SiMe3(OEt) adsorbed on bare Ru(0001), coverage 0.99 per nm², intact / rev-vdW-DF2 (remark: at best metastable, as a reacted form is lower in r2SCAN+rVV10) / shortest bond length between an O atom of the adsorbate and an Ru atom of the surface 2.40 angstrom